Simulation summary

With r2SCAN meta-GGA, we obtain for BaBi2Cr2O7 (space group C2) a maximum local spin moment of 2.710 Bohr magnetons.

With PBE+U, we obtain for orthorhombic CrVO4 (space group Cmcm) a maximum local spin moment of 2.821 Bohr magnetons. Experiment gives it an ordered moment of 2.1 μB (for Cr, 4.2 K).

Calculations on LiCoMnO3 (space group P-1) with r2SCAN meta-GGA yield a maximum local spin moment of 3.660 Bohr magnetons.

With DFT (PBE), we obtain for Sc5Ni2In4 (space group Pbam) a maximum local spin moment of 0.010 Bohr magnetons.

With PBE+U, we obtain for YMn4Co3O12 (space group Im-3) a maximum local spin moment of 3.620 Bohr magnetons.

With HSE06 hybrid DFT, we obtain for MnSnCl6 (space group R3) (+3% biaxial strain in the (0001) plane) a maximum local spin moment of 4.558 Bohr magnetons.

With mBJ, we obtain for RbCuMnS2 (space group I-4m2) (-3% biaxial strain in the (001) plane) a maximum local spin moment of 4.258 Bohr magnetons.

With DFT (PBE), we obtain for Co5AlSi2 (space group Pbam) a maximum local spin moment of 0.600 Bohr magnetons.

Calculations on Mn2Co4GeSb (space group R-3m) (-3% biaxial strain in the (0001) plane, other dimensions held) with DFT-LDA yield a maximum local spin moment of 2.878 Bohr magnetons, a strain energy E_s of 35.70 meV atom⁻¹ and a mean in-plane stress σ_∥ (positive = tensile) of -17.33 GPa.

With WC, we obtain for cubic LaCoO3 (at 5 GPa) (remark: doubtful) a maximum local spin moment of 1.347 Bohr magnetons.

With r2SCAN meta-GGA, we obtain for Cr3NbO7 (space group P-1) a maximum local spin moment of 3.010 Bohr magnetons.

With DFT (PBE), we obtain for a sheet of MnNiP2S6 a maximum local spin moment of 4.293 Bohr magnetons.

Calculations on TiVO3 (space group R-3) (-2% biaxial strain in the (0001) plane) with DFT (PBE) (remark: not the ground state) yield a maximum local spin moment of 1.362 Bohr magnetons, a strain energy E_s of 8.020 meV atom⁻¹ and a mean in-plane stress σ_∥ (positive = tensile) of -5.935 GPa.

With PBEsol0, we obtain for Sr2GeMnO6 (space group P-3m1) (at 1.5 GPa) (remark: not the ground state) a maximum local spin moment of 2.600 Bohr magnetons.

With LDA+U, we obtain for a 2D sheet of CoNiBr4 a maximum local spin moment of 2.629 Bohr magnetons.

Calculations on VNO5 (space group P4/n) with PBE+U yield a maximum local spin moment of 0.000 Bohr magnetons.